| Crystal | Space group | Functional | Result |
|---|---|---|---|
| ordered Mg0.5Hg0.25Cd0.25Se | P3m1 | WC | average electron effective mass 0.07 m₀ |
| Au2ZnIn3 intermetallic | Pn-3m | rSCAN | electronic DOS in a window of about ±0.4 eV centered on the Fermi energy 0.333 states/eV per atom |